Compound & Symmetry & Functional & Result \\
\hline
NiZnGeO$_4$ & #91 & r²SCAN+U & magnetic moment 0.0 μB per atom \\
Np$_2$CeRb$_2$S$_6$ & #12 & r²SCAN+rVV10 & effective density of states at the valence band edge at room temperature 6.7e+20 cm⁻³; spacing between the uppermost valence band and the next one of like spin 0.00 eV; separation of the valence-band edges of the two spin channels 1.72 eV \\
CaLaPdSn2 & C2/m & r2SCAN & number of electrons in occupied 5d states per La atom 2.2; occupied La 5d band center relative to the Fermi level -2.07 eV; number of electrons in occupied 4f states per La atom 0.2; occupied La 4f band center relative to the Fermi level -1.54 eV; number of electrons in occupied 4d states per Pd atom 9.3; occupied Pd 4d band center relative to the Fermi level -2.97 eV \\
Al$_5$Cu$_5$Sr$_2$ & #38 & r2SCAN & stiffness matrix element C$_{44}$ 37.4 GPa; stiffness matrix element C$_{55}$ 62.2 GPa; stiffness matrix element C$_{66}$ 40.6 GPa \\